compound & space group & method & remark & result \\
\hline
La$_{6}$AsP$_{2}$Se$_{3}$ & C2/m & r2SCAN+rVV10 & - & field gradient Vzz (As) 1.15 ×10²¹ V/m²; field gradient's asymmetry (As) 0.13; quadrupole coupling size (As) 8.68 MHz; highest NQR line (As) 4.35 MHz; field gradient Vzz (P) 0.45 ×10²¹ V/m²; field gradient's asymmetry (P) 0.10 \\
CaIn$_{2}$Sb$_{2}$ & P6$_{3}$/mmc & r2SCAN+rVV10 & - & plasma frequency 0.84 eV; rms Fermi velocity 5.07 ×10⁵ m/s; resistivity times mean free path 364 ×10⁻¹⁶ Ω m²; lowest plasma frequency 0.68 eV; highest plasma frequency 1.09 eV; resistivity times mean free path along best axis 246 ×10⁻¹⁶ Ω m² \\
LaRh$_{2}$Sn$_{2}$ & I4/mmm & r2SCAN & - & unscreened plasma energy of free electrons 3.69 eV; least unscreened plasma energy over polarisations 3.09 eV; lowest plasmon 12.63 eV; sunlight absorbed by an opaque piece 47 %; daylight through a 10 nm film 29 %; width of hyperbolic range 0.00 eV \\
Mg$_{2}$CuAuBi$_{2}$ & Pm & r2SCAN & - & electrons per atom (filled shells, Cu 3d) 9.8; band centre from the Fermi level (filled shells, Cu 3d) -3.70 eV; electrons per atom (filled shells, Au 5d) 9.7; band centre from the Fermi level (filled shells, Au 5d) -5.65 eV; electrons per atom (filled shells, Bi 6s) 1.9; band centre from the Fermi level (filled shells, Bi 6s) -11.63 eV \\
Mg$_{2}$CdO$_{3}$ & Cc & r2SCAN & - & electron mass (at 2° from the normal to the bc plane) 0.32 m_e; electron mass (across that direction) 0.33 m_e \\
TiTa$_{3}$Ru$_{4}$ & Pmmm & r2SCAN & - & formation energy -0.46 eV/atom \\
YPt$_{2}$Cu$_{3}$ & Imm2 & r2SCAN & - & interband ε2 (0.5 eV) 17; interband ε2 (0.75 eV) 28; interband ε2 (1 eV) 55; interband ε2 (1.25 eV) 47; interband ε2 (1.5 eV) 32; interband ε2 (2 eV) 24 \\
MnAu$_{2}$ & I4/mmm & r2SCAN & metallic, and in good metals electrons carry most of the heat & electronic thermal conductivity by Wiedemann Franz at 300 K (PBEsol) 190 W/(m K); bulk over shear modulus 3.92; longitudinal sound speed 3.43 km/s; transverse sound speed 1.50 km/s; mean sound speed 1.69 km/s; Debye temperature 197 K; minimum lattice thermal conductivity 0.55 W/(m K) \\
YbOs$_{2}$ & P6$_{3}$/mmc & r2SCAN & - & electrons per atom (filled shells, Yb 5d) 2.2; band centre from the Fermi level (filled shells, Yb 5d) -3.02 eV; electrons per atom (filled shells, Yb 4f) 13.5; band centre from the Fermi level (filled shells, Yb 4f) -0.78 eV; electrons per atom (filled shells, Os 5d) 6.8; band centre from the Fermi level (filled shells, Os 5d) -3.10 eV \\
Ba$_{4}$MnRuO$_{8}$ & Cmmm & r2SCAN+U & - & distance to the next valence band of its spin 0.62 eV \\
LaMgAg & P$\bar{6}$2m & r2SCAN & - & shear modulus 13.4 GPa; Young's modulus 36.8 GPa; Poisson ratio 0.38; density 5.70 g/cm³; hydrostatic bulk modulus 49.6 GPa; universal anisotropy index 1.7 \\
Bi3HfNbO9 & P21 & HSE06 & - & calculated least direct gap 4.31 eV; calculated band gap with spin-orbit coupling 3.73 eV; calculated least direct gap with spin-orbit coupling 3.94 eV \\
TiTa$_{2}$B$_{4}$ & Immm & r2SCAN & - & unscreened plasma energy of free electrons 4.44 eV; least unscreened plasma energy over polarisations 4.20 eV; lowest plasmon 23.40 eV; sunlight absorbed by an opaque piece 43 %; daylight through a 10 nm film 24 %; width of hyperbolic range 0.00 eV \\
C$_{8}$H$_{8}$O$_{4}$W & Aea2 & r2SCAN+rVV10 shifted to the HSE06 gap & - & onset of direct absorption at 1 per μm 4.18 eV; calculated onset above band gap 0.05 eV; onset of direct absorption at 10 per μm 4.27 eV; direct absorption at 589 nm 0.00 per μm; efficiency of an ideal solar cell 0.5 μm thick by direct absorption 0.0 % \\
BaEu$_{2}$PdO$_{5}$ & P4/mbm & HSE06 & - & calculated band gap 2.32 eV \\
FeCo2AuN & P4/mmm & r2SCAN & - & permittivity at 633 nm (ε1) 5.1; permittivity at 633 nm (ε2) 19 \\
CrTa$_{3}$S$_{6}$ & P6$_{3}$22 & r2SCAN & - & nearest neighbours (Cr–S) 2.43 Å; nearest neighbours (Ta–S) 2.46 Å \\
MnCo$_{2}$Ru & P4/mmm & r2SCAN & - & mean Bader basin volume (Mn) 10.4 Å³; mean Bader basin volume (Co) 11.5 Å³; mean Bader basin volume (Ru) 15.9 Å³ \\
MgMoF$_{5}$ & P2$_{1}$/c & r2SCAN+U & - & mean Bader basin volume (Mg) 4.8 Å³; mean Bader basin volume (Mo) 13.1 Å³; mean Bader basin volume (F) 15.0 Å³ \\
Fr$_{2}$MoOF$_{5}$ & I4mm & r2SCAN+U & - & field gradient Vzz (Fr) -3.23 ×10²¹ V/m²; field gradient's asymmetry (Fr) 0.60; field gradient Vzz (Mo) -2.65 ×10²¹ V/m²; field gradient's asymmetry (Mo) 0.00; quadrupole coupling size (Mo) 1.41 MHz; highest NQR line (Mo) 0.423 MHz \\
Fr$_{2}$Li$_{2}$P$_{2}$S$_{6}$ & C2/m & r2SCAN+SOC & - & valence spin splitting 0.00 meV; valence spin splitting coefficient α 0.00 eV Å; conduction spin splitting 0.00 meV; conduction spin splitting coefficient α 0.00 eV Å \\
YCdInS$_{4}$ & Imma & r2SCAN & - & distance to the next valence band 0.00 eV \\
MnFe$_{6}$Ga & P$\bar{6}$m2 & r2SCAN & - & mean Bader charge (Mn) 0.45 e; mean Bader charge (Fe) -0.06 e; mean Bader charge (Ga) -0.07 e \\
Ba$_{2}$Ni$_{4}$InSn & P$\bar{3}$m1 & r2SCAN & - & interband ε2 (0.5 eV) 23; interband ε2 (0.75 eV) 16; interband ε2 (1 eV) 10; interband ε2 (1.25 eV) 12; interband ε2 (1.5 eV) 14; interband ε2 (2 eV) 13 \\
Na$_{2}$AlVF$_{7}$ & Imma & r2SCAN+U shifted to the HSE06 gap & - & refractive index at long wavelengths 1.41; electronic permittivity 1.98; refractive index at 589 nm 1.41; birefringence at long wavelengths 0.017; birefringence at 589 nm 0.019; Abbe number 78 \\
KNaMoO$_{4}$ & P2$_{1}$/m & r2SCAN & - & electron density of states mass 4.9 m_e; effective density of conduction states at 300 K 2.7e+20 per cm³; distance to the next conduction band 0.00 eV; hole mass 6.6 m_e; hole density of states mass 12 m_e; effective density of valence states at 300 K 1.1e+21 per cm³ \\
ZrMnSb$_{2}$ & P$\bar{3}$m1 & r2SCAN & - & mean Bader charge (Zr) 1.47 e; mean Bader charge (Mn) 0.70 e; mean Bader charge (Sb) -1.08 e \\
Li6CoO4 & P42/nmc & r2SCAN+U & - & mean spins with what they induce (Co) 3 μB \\
CsMo$_{3}$Te$_{3}$ & P6$_{3}$/m & r2SCAN+rVV10 & - & volume 29.2 Å³/atom \\
Ba$_{2}$Pd$_{3}$AuGa$_{4}$ & P$\bar{4}$m2 & r2SCAN & - & formation energy -0.67 eV/atom \\
CaTiSb(PO$_{4}$)$_{3}$ & R3c & r2SCAN & - & quadrupole coupling size (Ti) 4.52 MHz; highest NQR line (Ti) 0.969 MHz; field gradient Vzz (Sb) -40.1 ×10²¹ V/m²; field gradient's asymmetry (Sb) 0.00; quadrupole coupling size (Sb) 527 MHz; highest NQR line (Sb) 158 MHz \\
FeNiPt$_{2}$ & P4/mmm & r2SCAN & - & states at the Fermi level 0.98 per eV per atom \\